When interstitial H next to interstitial H in cubic Y2O3 [Ia-3] (in its lowest form at each charge) is calculated with r²SCAN (remark: the pair may not be bound; not checked against measurements), the Ω_rel for q = +2 with EF at the valence-band maximum is 5.9 Å³, the relaxation volume in charge state +2 with the Fermi level at the conduction band minimum is 14.6 Å³, the biaxial strain coefficient of the defect formation energy ((001) plane, tensile positive), lowest value over all orientations, charge state +2, Fermi energy at the valence-band edge is -96 meV/%, the max. slope of formation energy vs. (001) biaxial tensile strain across orientational variants of the defect, q = +2, EF = VBM is -34 meV/%, the rate of change of the formation energy with uniaxial-stress tensile strain along [110], q = +2, Fermi energy at the valence band edge, lowest value over orientations is -59 meV/% and the formation energy change per unit tensile strain under [110] uniaxial stress, highest value over orientations, q = +2, EF at the valence band maximum is -11 meV/%.
When diffusion of the In_Si-V_Si complex in diamond cubic Si (path: the lowest for long-range travel, charge 0) is calculated with PBEsol (remark: the same calculation in r2SCAN missed its lab check), the volume of migration, defined as +∂Em/∂p is -1.1 Å³, the rate of change of the diffusion barrier with equibiaxial tensile strain in the (001) plane, lowest value over orientations is -11 meV/%, the rate of change of the diffusion barrier with equibiaxial tensile strain in the (001) plane, highest value over orientations is 32 meV/%, the lowest (signed) strain coefficient of the migration energy among orientations, under uniaxial tension along [110] is -66 meV/% and the largest (most positive) strain coefficient of the migration energy among orientations, under uniaxial tension along [110] is 66 meV/%.
We ran r²SCAN on W at the coincidence interface of Ru(0001) with Al-terminated α-Al2O3(0001) (0.76 nm² of interface per solute atom, surface cell ratio 3:1, relative rotation 30°, residual Al2O3 strain -1.6% / -1.6%) (remark: this method missed its lab check; an idealized interface, with no sites tried inside the Al2O3; the cell's two interfaces act on each other across the thin layer) and found that its Rice-Wang embrittlement energy per solute atom, signed negative for embrittlers and positive for cohesion enhancers, solute ending up on the Ru fracture surface is 0.05 eV and its ΔW_sep per unit area, solute staying with the Ru slab on separation is 0.01 J/m2.
When a nickel interstitial defect (Ni_i) in zincblende GaAs [No. 216] (total magnetic moment 1 μB for q = +1 and 0 μB for q = 0, metastable configuration at q = 0) is calculated with r²SCAN (remark: one charge would lose its carrier to a band; this method missed its lab check), the (1+/0) thermodynamic transition level above the valence band edge is -0.01 eV and the (1+/0) thermodynamic transition level below the conduction band edge is 0.97 eV.
When the reaction O-H* + SiHCl3 → O-SiCl3* + H2 on methyl-terminated amorphous SiO2 with residual OH (2.8 Si-CH3 and 1.4 OH per nm²), a model of SiOCH (surface cell area 1.45 nm²) is calculated with rev-vdW-DF2//r²SCAN+rVV10 (remark: r2SCAN+rVV10 missed its lab check on barriers; one patch of a glass that a learned potential made; the slab may have a lower form), the reaction barrier from the adsorbed state is 1.61 eV and the apparent barrier (transition state vs. separated reactants) is 1.15 eV.
When an O atom (bonded to 1 In, 1 Ga and 2 Zn; 3.83 Å from the defect) at an O vacancy holding one H (charge -1; as H on metal; the missing O was bonded to 2 In, 1 Ga and 1 Zn; nearest metals In at 2.1 Å, Zn at 2.1 Å, Ga at 2.1 Å, In at 2.2 Å and Zn at 3.3 Å) in amorphous In-Ga-Zn-O (In:Ga:Zn = 2:1:3) is calculated with r²SCAN (remark: not checked against measurements; a learned potential made the glass; metals trap two of the electrons, and in HSE06 such forms are almost never as stable as charge +1; includes a lasting rearrangement of the glass; without the cell's charged background, about 0.2 eV higher per unit of positive charge; with the core hole its sign may differ), the initial-state O 1s core-level shift (CLS) from the mean O binding energy in the defect-free film is 0.07 eV and the initial-state contribution to the O 1s binding energy shift, referenced to the same atom with no defect present is -0.33 eV.
We ran harmonic transition-state theory on optB88-vdW//rev-vdW-DF2 on MoOCl4* dissociation into MoOCl3* and Cl* on the Si-terminated (112) surface of tetragonal MoSi2 with 12.1 preadsorbed O atoms per nm² (supercell area of 1.24 nm²) (remark: the same calculation in rev-vdW-DF2 missed its lab check on clean surfaces' barriers; the surface itself rearranges; an adsorbed state may be short-lived; it may split as it lands; the layer has a lower arrangement that the search missed; may include a further rebuilding of the surface) and found that its base-10 logarithm of the forward reaction rate constant in s⁻¹ at 200 °C is 9.5, its base-10 logarithm of the forward reaction rate constant in s⁻¹ at 300 °C is 10.4 and its base-10 logarithm of the forward reaction rate constant in s⁻¹ at 400 °C is 11.1.
When interstitial Al in Si-rich a-SiN:H (13 at.% H) (average of the lowest-energy sites of the cells) is calculated with DD-PBE0 on r²SCAN geometries (remark: not checked against measurements; the glass is a bond-switching model; a charge between them is left out, as it didn't stay on the guest), the (3+/1+) thermodynamic transition level above the valence band edge is 0.45 eV.
We ran r²SCAN-D4//ωB97X-D3(BJ) on the gas-phase dissociative electron attachment e⁻ + C5F12 → n-C3F7⁻ + C2F5 (parent molecule: perfluoropentane) (remark: not checked against measurements) and found that its Eth (thermochemical, 0 K) is 1.58 eV.
When a Zn atom (bonded to 5 O; 3.02 Å from the defect) at interstitial H (charge -1; as a hydroxyl; nearest metals Zn at 2.4 Å, Ga at 2.5 Å, Ga at 2.6 Å, In at 2.8 Å and Ga at 2.8 Å) in amorphous In-Ga-Zn-O (In:Ga:Zn = 2:1:2) is calculated with r²SCAN (remark: not checked against measurements; a learned potential made the glass; the structure isn't a minimum in HSE06; it may ionize in a larger cell; metals trap two of the electrons, and in HSE06 such forms are almost never as stable as charge +1; includes a lasting rearrangement of the glass; without the cell's charged background, about 0.2 eV higher per unit of positive charge; with the core hole its sign may differ), the initial-state Zn 1s core-level shift (CLS) from the mean Zn binding energy in the defect-free film is 0.18 eV and the initial-state contribution to the Zn 1s binding energy shift, referenced to the same atom with no defect present is 0.07 eV.
When gaseous ZnMe(nBu) (name: butyl(methyl)zinc) is calculated with CCSD(T)//ωB97X-D3(BJ), the VIE is 8.94 eV.
We ran r²SCAN+rVV10 on one He atom in Si42C10O64 model of amorphous silicon oxycarbide containing 9 at.% carbon and no hydrogen (lowest-energy interstitial site of one cell, centre 2.94 Å from the nearest pristine host atom, shortest contact with the host He···O 2.94 Å, static configuration) (remark: the glass is a bond-switching model) and found that its atoms-in-molecules (AIM) charge on helium is -0.01 e, its maximum host-atom displacement is 0.00 angstrom and its deformation energy of the glass is 0.00 eV.
We ran PBEsol on wurtzite AlN with Ca on 16.7% of the cation sites and Zr on 16.7% of the cation sites ((0001) film at 0% biaxial strain, one quasi-random Al32Ca8Zr8N48 cell) (remark: not checked against measurements) and found that its c-axis longitudinal speed of sound under open-circuit conditions is 7.92 km s⁻¹.
When the reaction CHOH* → COH* + H* on Ir(111) is calculated with optB88-vdW//rev-vdW-DF2 (remark: not checked against measurements), the reaction energy with each species adsorbed separately is -0.56 eV.
When substitutional silver on the aluminum site (Ag_Al) in wurtzite AlN [No. 186] (ground-state configuration in each charge state) is calculated with r²SCAN (remark: not checked against measurements), the Ω_rel for q = -2 with EF at the valence-band maximum is 11.2 Å³, the relaxation volume in charge state -2 with the Fermi level at the conduction band minimum is -2.3 Å³, the biaxial strain coefficient of the formation energy ((001) plane, tensile strain positive) in charge state -2, Fermi energy at the valence-band maximum is -426 meV/% and the linear coefficient of E_f(ε) for uniaxial stress in the [100] direction, ε > 0 in tension, charge state -2, εF at the VBM is -152 meV/%.
When cyclo[C(CHCH2)CCHCHCH]* → cyclo[C(CHCH2)CCCHCH]* + H* on Ru(10-15) is calculated with harmonic transition-state theory on rev-vdW-DF2 (remark: this method missed its lab check on barriers), the base-10 logarithm of the forward reaction rate constant in s⁻¹ at 200 °C is 6.5, the base-10 logarithm of the forward reaction rate constant in s⁻¹ at 300 °C is 7.7, the base-10 logarithm of the forward reaction rate constant in s⁻¹ at 400 °C is 8.6 and the log₁₀(k_−1/s⁻¹), reverse step, per site with θ = 1 for each reacting adsorbate, T = 300 °C is 6.7.
When interstitial N in monoclinic ZrO2 [P21/c] (charge +2, C1 symmetry, local vibrational mode: the 2nd highest of 2, an asymmetric O-N-O stretch) is calculated with r²SCAN (remark: its lab check passed, but had no case like this), the harmonic wavenumber is 924 cm^-1 and the harmonic vibrational frequency with the defect's ¹⁴N replaced by ¹⁵N is 905 cm^-1.
When substitutional zinc on the aluminum site (Zn_Al) in yttrium aluminum garnet (Y3Al5O12) (substitutional on Wyckoff letter d (multiplicity 24), surrounded by 4 oxygen atoms averaging 1.77 Å away) is calculated with DD-RSH-CAM (remark: this method missed its lab check on levels), the PL band width W(300 K) for electron capture by the 0 state is 0.80 eV.
When an O atom (bonded to 1 In and 3 Zn; 3.95 Å from the defect) at interstitial H (charge +1; as a hydroxyl; nearest metals In at 2.6 Å, In at 2.7 Å, Zn at 3.0 Å, Zn at 3.6 Å and Zn at 3.8 Å) in InGaZnO4 (amorphous, low density, 4.75 g/cm³) is calculated with LAK on r²SCAN geometries (remark: such values missed their lab check; a learned potential made the glass), the ¹⁷O quadrupolar coupling constant C_Q is -1.64 MHz.
We ran r²SCAN on the Σ = 17 symmetrical [001] tilt boundary on the (410) plane in f.c.c. copper and found that its largest interstitial void radius, measured to the nearest nucleus is 2.03 angstrom.
When the surface reaction Mo(OH)Cl4(ads) → MoOCl4(ads) + H(ads) on the Mo/N-terminated (001) plane of β-Mo2N is calculated with harmonic transition-state theory on RPBE//rev-vdW-DF2, the base-10 logarithm of the forward reaction rate constant in s⁻¹ at 200 °C is 1.8, the base-10 logarithm of the forward reaction rate constant in s⁻¹ at 300 °C is 3.8, the base-10 logarithm of the forward reaction rate constant in s⁻¹ at 400 °C is 5.2 and the log₁₀(k_−1/s⁻¹), reverse step, per site with θ = 1 for each reacting adsorbate, T = 300 °C is -1.0.
We ran HSE06-D3(BJ)//r²SCAN+rVV10 on the reaction Mg* + B(CH3)3(g) → [1 B in Mg's place, with 1 CH3 adsorbed]* + Mg(CH3)2(g) at a top Mg atom (originally bonded to 5 O) on clean (100) surface of MgO (1.41 nm² supercell) (remark: not checked against measurements) and found that its conversion reaction energy is 4.40 eV.
When off-center N_Si in Ta2Si [No. 140] is calculated with r²SCAN + defect scattering theory (remark: not checked against measurements; spin-orbit coupling would change it), the isotropic average of the dilute-limit defect resistivity per at.% is 37.4 μΩ cm per at.%, the a-axis residual resistivity per atomic percent in the dilute limit is 42.6 μΩ cm per at.% and the dilute-limit defect resistivity per at.% for current along c is 27.1 μΩ cm per at.%.
When the a+c mixed-character threading dislocation in InN [No. 186] (Burgers vector 1/3⟨11-23⟩, line along [0001], glide plane (1-100), core structure: 5/7 ring, dipole array with cores 21 Å apart) is calculated with LAK on r²SCAN geometries (remark: the same calculation in r2SCAN missed its lab check; the cell has little or no gap, so it may not be converged; the lowest core is split in two, so its energy depends on the cell; the structures' cores lie at unlike spacings), the relative core energy ΔE_core (vs the r2SCAN ground-state core) is 0.222 eV/Å.